Simulation summary

titanium disilicide (space group No. 63), dissolved Ga, chemical-potential range limited by precipitation of the pure elements or by vacancies forming spontaneously, without other compounds as competing phases / r2SCAN meta-GGA (remark: this method missed its lab check) / Ti-rich equilibrium activation enthalpy of diffusion via V_Si, with its most stable site as the zero of energy: 0.94 eV / equilibrium Ea for Si-vacancy-assisted diffusion from the ground-state site, Si-rich: 1.65 eV
titanium monosilicide (space group No. 62), dissolved Al, chemical-potential range limited by precipitation of the pure elements or by vacancies forming spontaneously, without other compounds as competing phases / r2SCAN meta-GGA (remark: this method missed its lab check) / Ti-rich equilibrium activation enthalpy of diffusion via V_Si, with its most stable site as the zero of energy: 4.30 eV / equilibrium Ea for Si-vacancy-assisted diffusion from the ground-state site, Si-rich: 5.91 eV
iridium monosilicide (space group No. 62), dissolved Be, chemical-potential range limited by precipitation of the pure elements or by vacancies forming spontaneously, without other compounds as competing phases / optB86b-vdW on r²SCAN geometries (remark: the same calculation in r2SCAN missed its lab check) / Ir-rich equilibrium activation enthalpy of diffusion via V_Si, with its most stable site as the zero of energy: 2.86 eV / equilibrium Ea for Si-vacancy-assisted diffusion from the ground-state site, Si-rich: 5.71 eV
tantalum disilicide (space group No. 180), dissolved Ir, chemical-potential range limited by precipitation of the pure elements or by vacancies forming spontaneously, without other compounds as competing phases / optB86b-vdW on r²SCAN geometries (remark: the same calculation in r2SCAN missed its lab check) / Ta-rich equilibrium activation enthalpy of diffusion via V_Si, with its most stable site as the zero of energy: 1.92 eV / equilibrium Ea for Si-vacancy-assisted diffusion from the ground-state site, Si-rich: 3.56 eV
ruthenium monosilicide (space group No. 221), dissolved In, chemical-potential range limited by precipitation of the pure elements or by vacancies forming spontaneously, without other compounds as competing phases / r2SCAN meta-GGA (remark: this method missed its lab check) / Ru-rich equilibrium activation enthalpy of diffusion via V_Si, with its most stable site as the zero of energy: 2.39 eV / equilibrium Ea for Si-vacancy-assisted diffusion from the ground-state site, Si-rich: 2.66 eV